Computed values

Calculations on an O vacancy in amorphous Ga-Zn oxide (Ga:Zn = 1:1) (162-atom sample no. 4) with HSE06 (relaxed in HSE06) + transition-state theory with r²SCAN prefactors (remark: a learned potential made the glass; not checked against measurements; corrected for the glass's own relaxation) yield a log10 of the defect's diffusivity in cm²/s (at 100 °C, Fermi level at the conduction band minimum, with trapping at charge 0) of -29.3, a log10 of the defect's diffusivity in cm²/s (at 200 °C, Fermi level at the conduction band minimum, with trapping at charge 0) of -23.2, a log10 of the defect's diffusivity in cm²/s (at 300 °C, Fermi level at the conduction band minimum, with trapping at charge 0) of -19.2 and a log10 of the defect's diffusivity in cm²/s (at 400 °C, Fermi level at the conduction band minimum, with trapping at charge 0) of -16.3.

With r²SCAN, we obtain for a Zn atom (bonded to 4 O; 3.84 Å from the defect) at an O vacancy holding two H (charge 0; as two H on metals; the missing O was bonded to 2 In and 2 Ga; nearest metals Ga at 1.8 Å, In at 2.1 Å, Ga at 2.4 Å, In at 2.5 Å and In at 3.6 Å) in amorphous InGaZnO4 (cooled at 270 K/ps) (remark: not checked against measurements; a learned potential made the glass; with the core hole its sign may differ) an initial-state Zn 1s binding-energy shift (relative to its element's mean in the defect-free film) of 0.11 eV and an initial-state Zn 1s binding-energy shift (relative to the same atom without the defect) of -0.05 eV.